DFT results

When an O atom (bonded to 2 Ga and 1 Zn; 2.53 Å from the defect) at an O vacancy (charge 0; the missing O was bonded to 1 Ga and 3 Zn; nearest metals Zn at 1.5 Å, Zn at 1.6 Å, Zn at 1.9 Å, Ga at 1.9 Å and Zn at 3.7 Å) in amorphous Ga-Zn oxide (Ga:Zn = 1:1) is calculated with LAK on r2SCAN geometries (remark: such values missed their lab check; a learned potential made the glass), the ¹⁷O NMR quadrupolar coupling parameter C_Q is -4.89 MHz.
When Bi diffusing by the vacancy mechanism in TaN in P-6m2 (N-site substitutional–vacancy pair, vacancy also on the N site) is calculated with r2SCAN (remark: this method missed its lab check; a structure wasn't relaxed in its final electronic state), the activation energy of diffusion at a fixed vacancy concentration is 4.13 eV.
We ran harmonic transition-state theory on optB88-vdW//rev-vdW-DF2 on the reaction SiH3OC(CH3)(CHC(CH3)(O))* → SiH2OC(CH3)(CHC(CH3)(O))* + H* on Ni/Si-terminated NiSi(010) (axes b < a < c) (remark: the same calculation in rev-vdW-DF2 missed its lab check on barriers; a lower, chelated state may have been missed; the barrier may be too low, as DFT didn't follow the whole path) and found that its log10 of the rate constant of the forward reaction in s⁻¹ at 200 °C is 11.9, its log10 of the rate constant of the forward reaction in s⁻¹ at 300 °C is 12.2 and its log10 of the rate constant of the forward reaction in s⁻¹ at 400 °C is 12.3.
We ran r2SCAN + one-dimensional multiphonon theory with HSE06 coupling on Bi on Si's site next to Pt on Si's site in diamond cubic Si in Fd-3m (net spin 0 μB at charge +1 and 1 μB at charge 0) (remark: the spin is unsure; the carrier changes its orbital on the way; from an extrapolated curve; other routes probably dominate; such values missed their lab check badly, and real capture can be far faster) and found that its electron-capture cross section of the +1 charge state at 300 K, direct multiphonon process is 1.5e-18 cm².
When the band of the Si-O stretch of OH bonded to Hf and Si (mixed with the torsion of OH bonded to Si; 2 modes per cell) at the reacting site before the step Hf-O-H* + SiH3(NiPr2) → Hf-O-SiH3* + HNiPr2 (earlier: HfCl4 binds at O-H and loses Cl as HCl, then H2O replaces the grafted group's Cl with OH, releasing HCl (three times)) on OH-terminated α-cristobalite SiO<sub>2</sub>(101) with 4.9 single Si-OH groups per nm² (slab model with a cell area of 1.6 nm²) is calculated with PBEsol (remark: not checked against measurements; rough, from few k-points), the total in-plane IR intensity per cell (both components added) is 270 km/mol.
We ran r2SCAN+rVV10 on an isolated Ni adatom on Ta(110) under 1.5% biaxial tensile strain and found that its shortest interatomic distance to Ta at the equilibrium adsorption site (lowest in energy) is 2.43 Å, its perpendicular height over the clean surface's highest atom, in the most favorable site is 1.70 Å, its Bader charge at the most stable site is -0.68 e and its size of the adatom's Hirshfeld spin moment at its lowest-energy binding site is 0.00 μ_B.
We ran HSE06 on the Si-Zr pair (SiHf–ZrHf) in HfO<sub>2</sub> in Pca2<sub>1</sub> (charge -1, spin 1/2, about C1 symmetry, nucleus: Si with 3 O at 1.68 to 1.71 Å, part of the defect and with the most spin) (remark: the electron may be partly the host's own; the isotropic part lacks core polarization) and found that its isotropic HFCC of ²⁹Si is -1773 MHz and its axial component b of the ²⁹Si hyperfine tensor (A∥ = a + 2b) is -58.3 MHz.
We ran r2SCAN+rVV10//rev-vdW-DF2 on CHCHCHCHCHCO adsorbed on Rh(100) (remark: the same calculation in rev-vdW-DF2 missed its lab check) and found that its formation energy E<sub>f</sub> with respect to gaseous CH<sub>4</sub>, H<sub>2</sub>O and H<sub>2</sub> is 5.13 eV.
We ran rev-vdW-DF2 on an ordered monolayer of the phosphonic acid C12H24F3O3P (R-PO(OH)2 → RPO3H* + ½ H2, R = 12,12,12-trifluorododecyl) on adsorbate-free Co(0001) surface (remark: this kind of calculation missed its lab check) and found that its molecular areal density of lowest energy per molecule (candidates 3.17, 3.81 and 4.76) is 4.76 molecules/nm².
When the etch step (*N)2(*NH)Si(NH2) + HCl(g) → (*N)2(*NH)SiCl + NH3(g) (HCl replacing NH2) on β-Si<sub>3</sub>N<sub>4</sub>(0001) with a NH<sub>2</sub> coverage of 6.0 nm⁻² and a NH coverage of 6.0 nm⁻² (in-plane supercell area: 1.50 nm2) is calculated with HSE06-D3(BJ)//r2SCAN+rVV10 (remark: r2SCAN+rVV10 missed its lab check on barriers; a higher saddle may lie on the way; the saddle covers only a later part of the step), the activation energy E<sub>a</sub>, referenced to the adsorbed state is 1.92 eV, the apparent activation barrier relative to the separated reactants is 0.84 eV and the maximum energy climb along the path through desorption, from any state to a later one is 1.92 eV.
We ran HSE06 on As substituting for Al (AsAl) in alpha-Al<sub>2</sub>O<sub>3</sub> in R-3c (total magnetic moment 1 μB for q = +1 and 0 μB for q = 0) (remark: one charge is never the lowest (negative U); such energies were too low in their lab check) and found that its vertical photoluminescence energy for electron capture at charge +1 is 3.07 eV, its Franck-Condon photoionization energy for electron release from charge 0 is 6.08 eV, its vertical luminescence energy for valence-band hole capture, initial defect charge 0 is 2.03 eV and its E<sub>opt</sub> (vertical), hole photoionization to the valence band from charge +1 is 5.05 eV.
We ran r2SCAN with semicore states on an O atom (bonded to 2 In and 1 Ga at 1.84 to 2.09 Å) in amorphous In-Ga-Zn oxide (In:Ga:Zn = 4:1:1) (defect-free, quenched sample 7) (remark: such values missed their lab check; a learned potential made the glass) and found that its ¹⁷O NMR quadrupolar coupling parameter C_Q is 5.60 MHz.